Calculated properties

WSe3 (tungsten triselenide) (P4/nmm, tetragonal) by PW91 (remark: doubtful: it includes the strain energy of another functional's geometry) => energy of formation 0.13 eV/atom
Fe7Co4Ni3 (P4mm) by EAM (force field) => bulk modulus 160 GPa
Li2AgAl intermetallic (F-43m, cubic) by PBEsol+D3(BJ) => energy of formation -0.27 eV/atom
ordered Ta0.5Nb0.5BiO5 (Pm, monoclinic) by r²SCAN => calculated smallest direct gap 0.947 eV